DFT results

r²SCAN+D3(BJ)-ATM predicts that BiInSe3 in P21/m, No. 11 has a mh* (harmonic average over directions) of 0.510 m0.
HSEsol gives Ti4N3 in Cmmm, No. 65 (-1.5% uniaxial strain along [010]) a volume per atom of 10.3 Å³/atom.
DFT-PBEsol gives InGaN2 in P3m1, No. 156 (at 1.5 GPa) (remark: without LO-TO splitting) a highest optical phonon frequency at Γ of 654 cm^-1.
DFT-HSE06 predicts that SrCa2S3 in P-3m1, No. 164 (remark: doubtful: it includes the strain energy of another functional's geometry) has a formation energy of -2.29 eV/atom.
vdW-DF predicts that AgScS2 in P-4m2, No. 115 (remark: without LO-TO splitting) has a highest optical phonon frequency at Γ of 320 cm^-1.
r²SCAN+rVV10 predicts that BaCaPtO3 in C2/m has a volume per atom of 15.2 Å³/atom.
PBEsol+SOC predicts that PtZn2 in P-3m1, No. 164 (on the lattice of PtAu2) (remark: without LO-TO splitting) has a highest optical phonon frequency at Γ of 131 cm^-1.
EAM (force field) predicts that FePtCu2 in P4mm, No. 99 has an elastic stiffness c44 of 84.75 GPa, a Voigt-Reuss-Hill Poisson ratio ν_VRH of 0.354, a vL (polycrystal) of 3.818 km/s, a polycrystalline shear wave velocity of 1.817 km/s and a Debye temperature derived from elastic moduli of 264.3 K.
DFT-PBEsol predicts that Ca4ZnCd3Si4 in Imm2 has a volume per atom of 22.0 Å³/atom.
PET-OMAD-S (machine-learned potential) gives Zn3CdC4N8 in R-3m an elastic stiffness c44 of 9.89 GPa, a frequency of the highest optical mode at Γ in the computed cell of 2049 cm^-1, a mixing energy relative to CdCN2 and ZnCN2 in the R-3m structure of 11.59 meV per atom and a Voigt-Reuss-Hill Poisson ratio ν_VRH of 0.383.
DFT-HSE06 gives ZrNi2Si2 in I4/mmm, No. 139 (remark: without LO-TO splitting) a highest optical phonon frequency at Γ of 486 cm^-1.
DFT-HSE06 predicts that CsMgAgS2 in Cmme has a unit-cell edge length a of 6.288 angstrom, a lattice parameter b of 14.37 angstrom, a unit-cell parameter c of 6.262 angstrom, a crystal density of 3.864 g/cm³, an average nearest-neighbor distance ⟨dNN⟩ of 2.638 angstrom and a shortest bond length from S to its first coordination sphere of 2.376 angstrom.
DFT-PBEsol gives Ca2MnAg3Ge4 in C222, No. 21 a theoretical E_gap of 0.00 eV.
DFT-PBEsol gives Al3Ge in Fm-3m, No. 225 a lowest Γ-point phonon frequency excluding acoustic modes (imaginary reported as negative) of 129.6 cm^-1.
DFT-r2SCAN gives CuAu2 in C2/m (on the lattice of PdAu2) a lowest Γ-point phonon frequency excluding acoustic modes (imaginary reported as negative) of 38.04 cm^-1.
SG4 gives Zn4GaGe in Pmmm, No. 47 a volume per atom of 15.5 Å³/atom.
MACE-MPA-0 (machine-learned potential) gives Ag4Se3 in I41/amd, No. 141 a volume per atom of 28.9 Å³/atom.
DFT-PBEsol gives BeCd2STe2 in P63mc a lowest Γ-point phonon frequency excluding acoustic modes (imaginary reported as negative) of 19.20 cm^-1, a lattice thermal conductivity (κxx + κyy + κzz)/3 at 300 K of 3.038 W/mK, a phonon thermal conductivity κph in the plane normal to c at 300 K of 3.838 W/mK and a directionally averaged lattice thermal conductivity at 300 K without isotope scattering of 3.119 W/mK.
DFT-PBEsol gives barium hexafluoroplumbate in R-3, No. 148 a lowest Γ-point phonon frequency excluding acoustic modes (imaginary reported as negative) of 81.24 cm^-1, a ⟨ε∞⟩ of 2.779, a zero-frequency electronic refractive index (directional average) of 1.667 and an optical birefringence (extraordinary minus ordinary) of 0.068.
rev-vdW-DF2 predicts that MgCdZn2Te4 in I-4, No. 82 has a mh* (harmonic average over directions) of 0.222 m0.
DFT-r2SCAN predicts that BaBO3 in P1 (at 3 GPa) has a volume per atom of 14.4 Å³/atom.
DFT-PBEsol gives barium disilicide in P6/mmm, No. 191 (-3% biaxial strain in the (11-20) plane, other dimensions held) a lowest Γ-point phonon frequency excluding acoustic modes (imaginary reported as negative) of -69.08 cm^-1.
optB88-vdW predicts that Al3BNP3 in Cm, No. 8 (at 4 GPa) has a theoretical minimum vertical band gap of 0.392 eV.
PET-OMAD-S (machine-learned potential) gives ScYAlN3 in P-3m1, No. 164 (remark: without LO-TO splitting) a highest optical phonon frequency at Γ of 683 cm^-1.
DFT-PBEsol gives Be3ZnSe4 in P-43m a lowest Γ-point phonon frequency excluding acoustic modes (imaginary reported as negative) of 100.3 cm^-1.
DFT (LDA) predicts that CaAu4ZnIn in I-4m2, No. 119 has an electronic density of states near the Fermi level (within about 0.2 eV) of 0.361 states/eV per atom.
Experiment gives unstrained ZnS (sphalerite, F-43m) a band gap of 3.67 eV. DFT-HSE06 predicts that zinc-blende ZnS (-0.8% biaxial strain in the (110) plane) has a theoretical minimum vertical band gap of 3.332 eV, an elastic strain energy of 1.423 meV per atom and a direction-averaged in-plane stress σip (positive for tension) of -1.168 GPa.
DFT-PBEsol predicts that BeCu2SiS4 in I-42m, No. 121 has a volume per atom of 16.3 Å³/atom.
DFT-HSE06 predicts that chromium tetraboride in Immm, No. 71 (-0.8% biaxial strain in the (001) plane) has an electronic density of states near the Fermi level (within about 0.2 eV) of 0.060 states/eV per atom, an elastic strain energy of 2.045 meV per atom and a direction-averaged in-plane stress σip (positive for tension) of -5.847 GPa.
evGW0@r²SCAN predicts that KAgGa2S4 in I-42m, No. 121 has a theoretical E_gap of 2.57 eV.
HSE12s gives LaReSi2 in Cmcm, No. 63 a volume per atom of 19.3 Å³/atom.
DFT (LDA) gives RbKBr2 in R-3m, No. 166 a volume per atom of 34.6 Å³/atom.